1. Ba$_2$ScGaO$_5$ (space group Imma, orthorhombic): r²SCAN electric field gradient V$_{zz}$ at Ba 10.3 ×10²¹ V/m², barium electric field gradient (EFG) asymmetry parameter 0.52, absolute value of the nuclear quadrupole coupling constant of barium 58.9 MHz, position of the highest-frequency peak in the barium NQR spectrum 30.8 MHz, electric field gradient V$_{zz}$ at Sc 4.95 ×10²¹ V/m², scandium electric field gradient (EFG) asymmetry parameter 0.24
2. AgAuI2Cl2 (space group C2/c): r2SCAN+rVV10 electric field gradient V$_{zz}$ at Ag -4.84 ×10²¹ V/m², silver electric field gradient (EFG) asymmetry parameter 0.48, electric field gradient V$_{zz}$ at I 72.0 ×10²¹ V/m², iodine electric field gradient (EFG) asymmetry parameter 0.32, absolute value of the nuclear quadrupole coupling constant of iodine 1198 MHz, position of the highest-frequency peak in the iodine NQR spectrum 352 MHz
3. CuZr$_4$Te$_8$ (space group F$\bar{4}$3m, cubic): r2SCAN+rVV10 electric field gradient V$_{zz}$ at Cu 0.00 ×10²¹ V/m², electric field gradient V$_{zz}$ at Zr 3.28 ×10²¹ V/m², zirconium electric field gradient (EFG) asymmetry parameter 0.00, absolute value of the nuclear quadrupole coupling constant of zirconium 14.0 MHz, position of the highest-frequency peak in the zirconium NQR spectrum 4.19 MHz
4. Tl$_2$Co(SeO$_4$)$_2$·6H$_2$O (space group P2$_1$/c, monoclinic): r2SCAN+U electric field gradient V$_{zz}$ at Se -1.77 ×10²¹ V/m², selenium electric field gradient (EFG) asymmetry parameter 0.53
5. Ba2Ag2Au15 (space group R-3m): r²SCAN electric field gradient V$_{zz}$ at Ba 6.47 ×10²¹ V/m², barium electric field gradient (EFG) asymmetry parameter 0.00, absolute value of the nuclear quadrupole coupling constant of barium 36.9 MHz, position of the highest-frequency peak in the barium NQR spectrum 18.5 MHz, electric field gradient V$_{zz}$ at Ag 5.41 ×10²¹ V/m², silver electric field gradient (EFG) asymmetry parameter 0.00
6. MgNi$_4$O$_5$(O$_2$)$_2$ (space group P2/c, monoclinic): r2SCAN+U electric field gradient V$_{zz}$ at Mg -1.40 ×10²¹ V/m², magnesium electric field gradient (EFG) asymmetry parameter 0.52, absolute value of the nuclear quadrupole coupling constant of magnesium 6.76 MHz, position of the highest-frequency peak in the magnesium NQR spectrum 1.93 MHz
7. BaFeN$_3$ (space group Cmcm, orthorhombic): r²SCAN electric field gradient V$_{zz}$ at Ba -1.29 ×10²¹ V/m², barium electric field gradient (EFG) asymmetry parameter 0.98, absolute value of the nuclear quadrupole coupling constant of barium 7.34 MHz, position of the highest-frequency peak in the barium NQR spectrum 4.22 MHz, electric field gradient V$_{zz}$ at Fe -3.88 ×10²¹ V/m², iron electric field gradient (EFG) asymmetry parameter 0.01
8. Mn$_2$As$_2$O$_7$ (space group C2/m, monoclinic): r2SCAN+U electric field gradient V$_{zz}$ at Mn 3.25 ×10²¹ V/m², manganese electric field gradient (EFG) asymmetry parameter 0.44, absolute value of the nuclear quadrupole coupling constant of manganese 26.0 MHz, position of the highest-frequency peak in the manganese NQR spectrum 7.52 MHz, electric field gradient V$_{zz}$ at As 15.7 ×10²¹ V/m², arsenic electric field gradient (EFG) asymmetry parameter 0.03
9. Mo$_2$Mn$_5$SiB$_2$ (space group P4/mbm, tetragonal): r²SCAN electric field gradient V$_{zz}$ at Mo 7.85 ×10²¹ V/m², molybdenum electric field gradient (EFG) asymmetry parameter 0.03, absolute value of the nuclear quadrupole coupling constant of molybdenum 4.18 MHz, position of the highest-frequency peak in the molybdenum NQR spectrum 1.25 MHz, electric field gradient V$_{zz}$ at Si 0.34 ×10²¹ V/m², silicon electric field gradient (EFG) asymmetry parameter 0.00
10. Ca$_2$ZnBiN (space group P4/mmm, tetragonal): r²SCAN electric field gradient V$_{zz}$ at N 7.36 ×10²¹ V/m², nitrogen electric field gradient (EFG) asymmetry parameter 0.00, absolute value of the nuclear quadrupole coupling constant of nitrogen 3.64 MHz, position of the highest-frequency peak in the nitrogen NQR spectrum 2.73 MHz
11. ilmenite-type MnSnO$_3$: r2SCAN+U electric field gradient V$_{zz}$ at O -5.91 ×10²¹ V/m², oxygen electric field gradient (EFG) asymmetry parameter 0.61, absolute value of the nuclear quadrupole coupling constant of oxygen 3.66 MHz, position of the highest-frequency peak in the oxygen NQR spectrum 1.03 MHz
12. HfZnGe (space group P4/nmm): r²SCAN electric field gradient V$_{zz}$ at Hf 1.96 ×10²¹ V/m², hafnium electric field gradient (EFG) asymmetry parameter 0.00, absolute value of the nuclear quadrupole coupling constant of hafnium 159 MHz, position of the highest-frequency peak in the hafnium NQR spectrum 34.1 MHz, electric field gradient V$_{zz}$ at Zn -1.67 ×10²¹ V/m², zinc electric field gradient (EFG) asymmetry parameter 0.00
13. BaMn$_3$(P$_2$O$_7$)$_2$ (space group P2$_1$/c, monoclinic): r2SCAN+U electric field gradient V$_{zz}$ at Ba 5.36 ×10²¹ V/m², barium electric field gradient (EFG) asymmetry parameter 0.87, absolute value of the nuclear quadrupole coupling constant of barium 30.6 MHz, position of the highest-frequency peak in the barium NQR spectrum 17.1 MHz
14. CaBi$_3$O$_7$ (space group Pnma, orthorhombic): r²SCAN electric field gradient V$_{zz}$ at Ca 2.19 ×10²¹ V/m², calcium electric field gradient (EFG) asymmetry parameter 0.56, absolute value of the nuclear quadrupole coupling constant of calcium 2.16 MHz, position of the highest-frequency peak in the calcium NQR spectrum 0.448 MHz
15. Zr$_5$ZnIn$_3$ (space group P6$_3$/mcm, hexagonal): r²SCAN electric field gradient V$_{zz}$ at Zn -0.53 ×10²¹ V/m², zinc electric field gradient (EFG) asymmetry parameter 0.00, absolute value of the nuclear quadrupole coupling constant of zinc 1.56 MHz, position of the highest-frequency peak in the zinc NQR spectrum 0.469 MHz, electric field gradient V$_{zz}$ at In -7.85 ×10²¹ V/m², indium electric field gradient (EFG) asymmetry parameter 0.35
16. CaAcSnN$_3$ (space group Pmmn, orthorhombic): r²SCAN electric field gradient V$_{zz}$ at Ca 2.80 ×10²¹ V/m², calcium electric field gradient (EFG) asymmetry parameter 0.74, absolute value of the nuclear quadrupole coupling constant of calcium 2.77 MHz, position of the highest-frequency peak in the calcium NQR spectrum 0.558 MHz, electric field gradient V$_{zz}$ at Ac -18.8 ×10²¹ V/m², actinium electric field gradient (EFG) asymmetry parameter 0.19